At the PET-OMat-S (machine-learned potential) level, Ni6AuHg (P-6m2) shows a wavenumber of the lowest-lying optical phonon at the Brillouin zone centre (negative if imaginary) of 64.98 cm^-1.